Calculated properties

crystal & symmetry & case & theory & remark & HSE06-calculated migration energy E$_{m}$ of Li_i along the easiest route [eV] \\
\hline
ZnMn2O4 & I41/amd & ion: Li, by: interstitial, directions: 1 & HSE06 (on a learned potential's structures, which DFT didn't relax again where its forces were small, with any size correction from that potential's own relaxations, and in HSE06's lattice) & - & 0.053 \\
CaTi(BO3)2 & R-3 & ion: Li, by: interstitial, directions: 1 & HSE06 (on a learned potential's structures, which DFT didn't relax again where its forces were small, with any size correction from that potential's own relaxations, and in HSE06's lattice) & - & 0.72 \\
GaGeO3 & P-31m & ion: Li, by: interstitial, directions: 1 & a search for hops corrected in HSE06 (with a learned potential, which alone relaxed some or all structures) & - & 0.32 \\
MgO$_{3}$V & Cmcm, No. 63 & ion: Li, by: interstitial, directions: 1 & HSE06 (on a learned potential's structures, which DFT didn't relax again where its forces were small, with any size correction from that potential's own relaxations, and in HSE06's lattice) & here with no correction for the supercell's size & 0.057 \\
CrGeO$_{6}$Sb & P4$_{2}$nm, No. 102 & ion: Li, by: interstitial, directions: 1 & HSE06 (on a learned potential's structures, which DFT didn't relax again where its forces were small, with any size correction from that potential's own relaxations, and in HSE06's lattice) & - & 0.65 \\